(100) Au1 La1 Pt1 Si2 surface (space group P4/nmm), 10.8 Å thick film by HSE06 -> work function Φ 4.14 eV
Y2CoSi2 (space group C2/m), (010) surface, 8.2 Å film by r²SCAN -> density of states within about 0.2 eV of the Fermi energy 0.539 states/eV per atom, DOS spin polarization near E_F 15.32 %, highest spin magnetic moment among all atomic sites 1.416 μ_B
I5 In4 Tl1 (space group Immm) by PBEsol (remark: doubtful) -> electron effective mass 0.24 m_0
MoCuAl2 (space group P4/mmm), In substituting for Al, 6.25% In by r²SCAN (remark: doubtful) -> total spin magnetic moment of the cell 5.419 μ_B
Hf1 Mg1 O6 Y2 (space group R3), Se incorporated on the O sublattice (site 1 of 2), on 1 of 24 sublattice sites by HSE06 -> lattice constant a 5.591 angstrom, c 14.69 angstrom, average bond length at the dopant site (4 nearest neighbors) 2.589 angstrom, ΔV/V (per-atom volumes) 4.430 %
Mo1 Pd1 Se6 Zr1 (space group Cm), isolated sheet, layer count 2 by r²SCAN+D3(BJ) -> avg. NN distance r_NN 2.524 angstrom, thickness d from the bottommost to the topmost atom 10.02 angstrom, average interlayer distance d 6.121 angstrom
CsRhSeS (space group R3m) by HSE06 -> energy relative to the composition-weighted average of CsRhSe2 and CsRhS2 in their R-3m forms 5.603 meV/atom
TlCl3 (space group C2/m) by HSE06+BSE -> binding energy E_bind of the lowest momentum-direct exciton 1.013 eV, lowest bright exciton energy 2.609 eV
ordered W0.5Mo0.5SSe (space group P2/m), isolated sheet, layer count 3 by HISS+SOC (remark: doubtful) -> E_vac − E_CBM 4.40 eV
BaCaPb (space group P4/nmm), (101) surface, 4.4 Å film by WC (remark: doubtful: it includes the strain energy of another functional's geometry) -> γ_surf 0.52 J m-2
ordered SrPd2In1.5Ga0.5 (space group P-4m2), Y incorporated on the Sr sublattice, on 1 of 8 sublattice sites by PET-MAD-S 1.6 (machine-learned potential) -> substitution energy E_sub 0.20 eV
ordered Sn0.25Ge0.75S0.5Te0.5 (space group Pm), Se incorporated on the S sublattice (5-fold site), on 1 of 8 sublattice sites by HSE06 -> computed maximum gap around the Fermi energy 0.720 eV, computed occupied-unoccupied gap 0.720 eV
(100) In1 Rh2 U2 surface (space group P4/mbm), 11.3 Å thick film by r²SCAN (remark: doubtful) -> work function Φ 3.17 eV
Pb2 S1 Se1 Sn1 Te1 (space group Cmcm) by HSE06 -> formation energy -0.41 eV atom⁻¹
Ti2Au3 (space group I4/mmm) by MACE-MPA-0 (machine-learned potential) -> volume per atom 17.3 Å3/atom
(100) Nb1 Ru2 Ta2 W1 surface (space group Cmmm), 4.4 Å thick film by HISS -> work function Φ 4.50 eV
Ru3NiAl6 (space group Amm2) by r²SCAN -> density of states within about 0.4 eV of the Fermi energy 0.315 states/eV per atom
MgAu2Ga (space group P63/mmc), Al substituting for Ga, 1 in 8 by PBEsol -> density of states within about 0.4 eV of the Fermi energy 0.214 states/eV per atom
C2 Cr1 Mo3 N2 (space group P3m1), neutral vacancy on the Mo sublattice (next to 6 C), 32 atoms per supercell by LAK -> density of states within about 0.4 eV of the Fermi energy 0.283 states/eV per atom
Mg3ScNi4 (space group P4/mmm), (110) surface, 8.7 Å film by GAM (remark: doubtful: it includes the strain energy of another functional's geometry) -> γ_surf 1.47 J m-2
Sc2AgZn (space group P4/mmm), Hf substituting for Sc, 1 in 16 by r²SCAN -> density of states within about 0.4 eV of the Fermi energy 0.781 states/eV per atom
C1 Cl2 Lu2 (space group R-3m) by HSE06+D3 -> computed bandgap 1.76 eV
ordered HfS1.5Te0.5, As incorporated on the Te sublattice in a sheet, on 1 of 6 sublattice sites by r²SCAN+SOC -> computed occupied-unoccupied gap 0.000 eV
LiScF4 (space group I41/a), (001) surface, 5.0 Å film by HSE06 -> γ_surf 0.33 J m-2
La2 Pt3 Si4 V1 (space group P-4m2), neutral Si-on-Pt antisite defect (5-fold site), 30-atom supercell, elemental reference states by PBEsol -> defect formation enthalpy ΔH_f 1.50 eV
B2 iron monosilicide by SOGGA (remark: doubtful: the average over energy may be far from the value at the Fermi level itself, and can even change the other way) -> density of states within about 0.4 eV of the Fermi energy 0.497 states/eV per atom
ordered Ga0.125Al0.875As (space group Amm2), neutral vacancy on the Al sublattice (site 2 of 4), 64-atom supercell, elemental reference states by HSE06 (remark: doubtful: it includes the strain energy of another functional's geometry) -> defect formation enthalpy ΔH_f 4.84 eV
La3Pt4Ga4 (space group C2/m), Pd substituting for Pt (6-fold site), 1 in 12 by HSE06 -> density of states within about 0.4 eV of the Fermi energy 0.397 states/eV per atom
C3 Hf2 Ta2 (space group C2/m) by SCAN+rVV10 (remark: doubtful: it includes the strain energy of another functional's geometry) -> formation energy -0.87 eV atom⁻¹
Co2 Sn3 Y3 (space group P-1), Bi incorporated on the Sn sublattice (3-fold site), on 1 of 12 sublattice sites by r²SCAN -> density of states within about 0.4 eV of the Fermi energy 0.621 states/eV per atom
C1 N4 Ti3 V2 (space group I4mm), neutral vacancy on the Ti sublattice (site 3 of 3), 50 atoms per supercell by r²SCAN+D3(BJ)-ATM -> density of states within about 0.4 eV of the Fermi energy 0.485 states/eV per atom
Ba3 Ca8 Sr3 (space group P-1), neutral Ba-on-Ca antisite defect (next to 4 Ba, 6 Ca and 2 Sr), 28-atom supercell, elemental reference states by PET-OMAD-S (machine-learned potential) -> defect formation enthalpy ΔH_f 0.05 eV